Computed values

HSE06 gives K on C's site in 3C-SiC in F-43m (with the pure elements as reservoirs) (remark: not checked against measurements) an energy of defect formation with the Fermi level at the gap centre of 10.21 eV, a q minimizing the formation energy E_f(q) at E_F = E_g/2 above the VBM of 3 e, a formation energy at the VBM for charge state +4 of 6.29 eV, a formation energy at the VBM for charge state +3 of 6.87 eV, a formation energy at the VBM for charge state +2 of 8.20 eV and a formation energy at the VBM for charge state +1 of 9.83 eV.
r2SCAN with HSE06 band edges gives Te on Ge's site in diamond-cubic Ge in Fd-3m (with the pure elements as reservoirs) (remark: an unsure finite-size correction; not checked against measurements) an energy of defect formation with the Fermi level at the gap centre of 1.83 eV and a q minimizing the formation energy E_f(q) at E_F = E_g/2 above the VBM of 2 e.
HSE06 gives interstitial O in zinc-blende AlP in F-43m (with the pure elements as reservoirs) (remark: a lower state may be missing; not checked against measurements) an energy of defect formation with the Fermi level at the gap centre of -1.78 eV, a q minimizing the formation energy E_f(q) at E_F = E_g/2 above the VBM of 0.00 e, a formation energy at the VBM for charge state 0 of -1.78 eV and a formation energy at the VBM for charge state -2 of 1.68 eV.
r2SCAN with HSE06 band edges gives As on O's site in rhombohedral BaTiO3 in R3m (with the pure elements as reservoirs) (remark: not checked against measurements) an energy of defect formation with the Fermi level at the gap centre of 6.77 eV and a q minimizing the formation energy E_f(q) at E_F = E_g/2 above the VBM of 3 e.
r2SCAN with HSE06 band edges gives Br on Ge's site in GeSi3 in P-4m2 (an ordered alloy, with the pure elements as reservoirs) (remark: not checked against measurements) an energy of defect formation with the Fermi level at the gap centre of 2.96 eV and a q minimizing the formation energy E_f(q) at E_F = E_g/2 above the VBM of 1 e.
HSE06 predicts that Sn on B's site in BN in F-43m (with the pure elements as reservoirs) (remark: a lower state may be missing; not checked against measurements) has an energy of defect formation with the Fermi level at the gap centre of 10.86 eV, a q minimizing the formation energy E_f(q) at E_F = E_g/2 above the VBM of 1 e and a formation energy at the VBM for charge state +1 of 7.96 eV.
rev-vdW-DF2 with HSE06 band edges gives substitutional tin in Te-I (Δμ_i = 0 for all elements, relative to the elemental phases) (remark: an unsure finite-size correction; not checked against measurements) an energy of defect formation with the Fermi level at the gap centre of 0.21 eV and a q minimizing the formation energy E_f(q) at E_F = E_g/2 above the VBM of -2 e.
r2SCAN with HSE06 band edges gives zinc replacing zirconium in ordered Hf0.5Zr0.5O2 in P-1, No. 2 (ordered compound, μ_i set to the pure elements) (remark: not checked against measurements) an energy of defect formation with the Fermi level at the gap centre of 7.66 eV and a q minimizing the formation energy E_f(q) at E_F = E_g/2 above the VBM of -2 e.